{"formula": "otherwise H-covered Si(001)-2×1 with rebonded SB steps", "case": "reaction SiH4(g) → SiH3* + H* (dissociative adsorption) at two neighbouring rebonded atoms at a step's foot (bare Ge and bare Ge), 4.73 nm² cell", "xc": "transition-state theory on HSE06-D3(BJ)//r2SCAN+rVV10", "remark": "r2SCAN+rVV10 missed its lab check on barriers", "log10 of the rate constant in s⁻¹ from the adsorbed state at 800 °C": 11.3, "log10 of the rate constant in s⁻¹ from the adsorbed state at 1000 °C": 11.4}
{"formula": "Ir", "sg": "Fm-3m, #225", "case": "free-standing wire, 0.63 nm across and running along [110],, 6 atoms/cell", "xc": "PBEsol on rescaled r2SCAN geometries", "remark": "not checked against measurements; the relaxation wasn't fully converged", "E − E_bulk per atom at 0 K [eV per atom]": 1.834, "energy relative to bulk, normalised to the nominal surface area (T = 0 K) [J m⁻²]": 3.29}
{"formula": "isolated system of two neutral tellurium atoms", "case": "lowest electronic state found, head-on collision, vs. center-of-mass energy", "xc": "scalar-relativistic Hartree-Fock", "remark": "not checked against measurements", "internuclear separation at closest approach for E = 1 eV [Å]": 2.168, "internuclear separation at closest approach for E = 3 eV [Å]": 2.056, "internuclear separation at closest approach for E = 10 eV [Å]": 1.855, "internuclear separation at closest approach for E = 30 eV [Å]": 1.604, "internuclear separation at closest approach for E = 100 eV [Å]": 1.287, "internuclear separation at closest approach for E = 300 eV [Å]": 1.018}
{"formula": "hydroxylated monoclinic ZrO2 (-111) facet with 4.5 μ-OH groups per nm²", "case": "N atom (in C4H13N2OZr; bonded to 2 C and Zr) of the adsorbed product of the step O-Zr(NMe2)3* + H2O → O-Zr(NMe2)2(OH)* + HNMe2 (earlier: Zr(NMe2)4 binds at O-H and loses NMe2 as HNMe2), adsorption density 0.75 nm⁻²", "xc": "PBEsol ΔSCF on r2SCAN+rVV10 geometries", "remark": "not checked against measurements; the product may have lower forms", "N 1s core-electron binding energy shift (ΔCEBE) from N attached to 2 C and one Zr in gaseous Zr(N(CH3)2)4 [eV]": -0.46}
{"formula": "W on S's site beside a vacancy of S across the layer in free-standing monolayer 2H-WS2", "xc": "rev-vdW-DF2", "charge state with the lowest formation energy at midgap E_F [e]": 0.00}
{"formula": "amorphous Si3N4 with surface densities of 4.3 NH2 and 4.3 NH per nm²", "case": "reaction [C2H3O2]* + Hf(OiPr)4 → OiPr* + [C2H3O2]Hf(OiPr)3 (Hf(OiPr)4 = tetraisopropoxohafnium) at a full inhibitor layer of acetic acid (bound by AcOH + NH2* → C2H3O2* + NH3; 4.3 per nm²), less one molecule per cell,, 1.16 nm² supercell, gas pressure 10 Pa", "xc": "transition-state theory on HSE06-D3(BJ)//r2SCAN+rVV10", "remark": "not checked against measurements; crowded by its periodic images; from a constrained structure, not a true saddle; its edge-sharing tetrahedra may be unusually reactive; one patch of a glass that a learned potential made; the slab has a lower form; with estimated vibrations", "decadic logarithm of the rate coefficient in s⁻¹ for reaction out of the adsorbed state at 250 °C": -7.9}
{"formula": "AlSb", "sg": "F-43m, #216", "case": "Mg atom occupying an Al lattice site", "xc": "HSE06 hybrid DFT", "remark": "spin-orbit coupling matters here, and is left out; may be too deep; not checked against measurements", "trap level E_t − E_v (−/0) [eV]": 0.19, "trap depth E_c − E_t (−/0) [eV]": 1.57}
{"formula": "Al3Ni", "sg": "Pnma", "case": "interstitial Al", "xc": "DFT (PBEsol)", "remark": "not checked against measurements; its lowest form is Al on Ni's site plus Ni interstitial", "E_f,eff (300 °C, stoichiometric composition) [eV]": 2.00, "binding energy of the complex (isolated defects minus complex) for Al on Ni's site and Ni interstitial [eV]": 0.76}